amorphous InGaZnO4, Zn atom (bonded to 5 O; 3.19 Å from the defect) at an O vacancy (charge +2; the missing O was bonded to 1 In, 2 Ga and 1 Zn; nearest metals In at 2.3 Å, Zn at 2.3 Å, Ga at 2.4 Å, Ga at 2.7 Å and Ga at 2.9 Å)
functional: HSE06 on r²SCAN geometries
remark: such values missed their lab check; a learned potential made the glass; includes a lasting rearrangement of the glass; the sign means little, as η is near 1
quadrupole coupling C_Q of ⁶⁷Zn: 21.8 MHz

a-In–Ga–Zn–O with cation ratio In:Ga:Zn = 4:2:3, Zn atom (bonded to 4 O; to 5 O without the defect; 2.26 Å from the defect) at an O vacancy holding one H (charge +1; as H on metal; the missing O was bonded to 3 In and 1 Zn; nearest metals In at 2.1 Å, In at 2.3 Å, Zn at 2.3 Å, In at 2.4 Å and Zn at 3.2 Å)
functional: r2SCAN
remark: such values missed their lab check; a learned potential made the glass
quadrupole coupling C_Q of ⁶⁷Zn: -23.8 MHz
field-gradient asymmetry η: 0.36

amorphous Ga-Zn-O with Ga:Zn = 1:5, Zn atom (neighbours O at 1.87, 1.91 and 1.97 Å; nearest metal Ga at 2.88 Å; 2.3 Å from the defect) at an O vacancy (charge +2; the missing O was bonded to 1 Ga and 3 Zn; nearest metals Zn at 2.1 Å, Zn at 2.2 Å, Zn at 2.3 Å, Ga at 2.4 Å and Zn at 3.5 Å)
functional: r2SCAN
remark: such values missed their lab check; a learned potential made the glass; includes a lasting rearrangement of the glass
quadrupole coupling C_Q of ⁶⁷Zn: 51.2 MHz
field-gradient asymmetry η: 0.25

amorphous In-Ga-Zn oxide (In:Ga:Zn = 1:1:2), Zn atom (bonded to 4 O; 3.83 Å from the defect) at an O vacancy (charge +2; the missing O was bonded to 2 Ga and 1 Zn; nearest metals Ga at 1.7 Å, Zn at 1.9 Å, Ga at 1.9 Å, Zn at 3.3 Å and In at 3.3 Å)
functional: LAK on r²SCAN geometries
remark: such values missed their lab check; a learned potential made the glass; the structure isn't a minimum in HSE06; includes a lasting rearrangement of the glass
quadrupole coupling C_Q of ⁶⁷Zn: -11.6 MHz

amorphous In-Zn-O with In:Zn = 1:1, Zn atom (bonded to 3 O and 1 H; to 4 O without the defect; 1.78 Å from the defect) at an O vacancy holding one H (charge -1; as H on metal; the missing O was bonded to 2 In and 1 Zn; nearest metals In at 1.6 Å, In at 1.8 Å, Zn at 2.3 Å, In at 3.2 Å and In at 3.3 Å)
functional: HSE06 on r²SCAN geometries
remark: such values missed their lab check; a learned potential made the glass; the structure isn't a minimum in HSE06; it may ionize in a larger cell; metals trap two of the electrons, and in HSE06 such forms are almost never as stable as charge +1
quadrupole coupling C_Q of ⁶⁷Zn: 30.6 MHz

amorphous In-Zn-O with In:Zn = 2:1, Zn atom (bonded to 4 O; 3.77 Å from the defect) at interstitial H (charge -1; as H on metal; nearest metals Zn at 1.6 Å, Zn at 1.7 Å, In at 3.0 Å, Zn at 3.3 Å and In at 3.4 Å)
functional: r2SCAN
remark: such values missed their lab check; a learned potential made the glass; usually not the lowest form at this charge
quadrupole coupling C_Q of ⁶⁷Zn: 18.3 MHz
field-gradient asymmetry η: 0.88

amorphous In-Zn oxide (In:Zn = 1:5), Zn atom (bonded to 4 O; 3.39 Å from the defect) at interstitial H (charge -1; as a hydroxyl; nearest metals In at 2.3 Å, Zn at 2.4 Å, Zn at 2.5 Å, Zn at 2.5 Å and Zn at 2.6 Å)
functional: HSE06 on r²SCAN geometries
remark: such values missed their lab check; a learned potential made the glass; metals trap two of the electrons, and in HSE06 such forms are almost never as stable as charge +1; the sign means little, as η is near 1
quadrupole coupling C_Q of ⁶⁷Zn: -24.8 MHz

amorphous In-Ga-Zn oxide (In:Ga:Zn = 1:3:6), Zn atom (bonded to 5 O; 2.59 Å from the defect) at interstitial H (charge +1; as a hydroxyl; nearest metals Zn at 2.4 Å, Zn at 2.5 Å, Zn at 2.6 Å, Zn at 2.8 Å and Zn at 2.9 Å)
functional: LAK on r²SCAN geometries
remark: such values missed their lab check; a learned potential made the glass; includes a lasting rearrangement of the glass
quadrupole coupling C_Q of ⁶⁷Zn: -29.5 MHz

amorphous Ga-Zn-O with Ga:Zn = 1:1, Zn atom (bonded to 4 O; 3.91 Å from the defect) at an O vacancy (charge 0; the missing O was bonded to 1 Ga and 3 Zn; nearest metals Ga at 1.6 Å, Zn at 1.8 Å, Zn at 2.5 Å, Zn at 2.7 Å and Ga at 3.6 Å)
functional: HSE06 on r²SCAN geometries
remark: such values missed their lab check; a learned potential made the glass
quadrupole coupling C_Q of ⁶⁷Zn: -22.7 MHz

a-In–Ga–Zn–O with cation ratio In:Ga:Zn = 2:2:1, Zn atom (bonded to 4 O; to 5 O without the defect; 2.71 Å from the defect) at interstitial H (charge -1; as a hydroxyl; nearest metals Ga at 2.4 Å, In at 2.4 Å, Zn at 2.5 Å, Zn at 2.7 Å and In at 3.1 Å)
functional: LAK on r²SCAN geometries
remark: such values missed their lab check; a learned potential made the glass; metals trap two of the electrons, and in HSE06 such forms are almost never as stable as charge +1; includes a lasting rearrangement of the glass
quadrupole coupling C_Q of ⁶⁷Zn: 17.3 MHz

a-In–Ga–Zn–O with cation ratio In:Ga:Zn = 2:1:3, Zn atom (bonded to 4 O; 3.94 Å from the defect) at an O vacancy holding two H (charge 0; as two H on metals; the missing O was bonded to 1 In, 1 Ga and 2 Zn; nearest metals Ga at 1.9 Å, Zn at 2.1 Å, Zn at 2.1 Å, In at 2.4 Å and Zn at 3.3 Å)
functional: r2SCAN
remark: such values missed their lab check; a learned potential made the glass
quadrupole coupling C_Q of ⁶⁷Zn: 28.7 MHz
field-gradient asymmetry η: 0.78

a-In–Ga–Zn–O with cation ratio In:Ga:Zn = 3:1:2, Zn atom (bonded to 4 O; 3.18 Å from the defect) at interstitial H (charge -1; as H on metal; nearest metals Zn at 1.7 Å, In at 1.9 Å, Ga at 2.4 Å, Zn at 3.2 Å and In at 3.3 Å)
functional: LAK on r²SCAN geometries
remark: such values missed their lab check; a learned potential made the glass; usually not the lowest form at this charge
quadrupole coupling C_Q of ⁶⁷Zn: 25.0 MHz

a-In–Ga–Zn–O with cation ratio In:Ga:Zn = 1:2:1, Zn atom (neighbours O at 1.92, 1.95 and 1.99 Å; H at 1.73 Å; nearest metal Zn at 2.98 Å; 1.73 Å from the defect) at an O vacancy holding one H (charge -1; as H on metal; the missing O was bonded to 1 In, 2 Ga and 1 Zn; nearest metals Zn at 1.8 Å, In at 2.2 Å, Ga at 2.4 Å, Ga at 3.1 Å and Zn at 3.4 Å)
functional: HSE06 on r²SCAN geometries
remark: such values missed their lab check; a learned potential made the glass; it may ionize in a larger cell; metals trap two of the electrons, and in HSE06 such forms are almost never as stable as charge +1
quadrupole coupling C_Q of ⁶⁷Zn: -18.7 MHz
field-gradient asymmetry η: 0.53

amorphous In-Zn oxide (In:Zn = 1:3), Zn atom (bonded to 4 O; 3.86 Å from the defect) at interstitial H (charge -1; as a hydroxyl; nearest metals In at 2.3 Å, Zn at 2.4 Å, Zn at 2.6 Å, In at 2.7 Å and Zn at 2.7 Å)
functional: r2SCAN
remark: such values missed their lab check; a learned potential made the glass; it may ionize in a larger cell; metals trap two of the electrons, and in HSE06 such forms are almost never as stable as charge +1
quadrupole coupling C_Q of ⁶⁷Zn: 10.7 MHz
field-gradient asymmetry η: 0.58

amorphous In-Zn-O with In:Zn = 1:2, Zn atom (bonded to 4 O at 1.96 to 2.03 Å), pristine, quenched model 2
functional: r²SCAN with semicore states
remark: such values missed their lab check; a learned potential made the glass
quadrupole coupling C_Q of ⁶⁷Zn: -11.6 MHz

amorphous In-Ga-Zn oxide (In:Ga:Zn = 5:1:6), Zn atom (bonded to 4 O at 1.93 to 2.10 Å), defect-free, quenched sample 4
functional: LAK on r²SCAN geometries
remark: such values missed their lab check; a learned potential made the glass
quadrupole coupling C_Q of ⁶⁷Zn: 19.2 MHz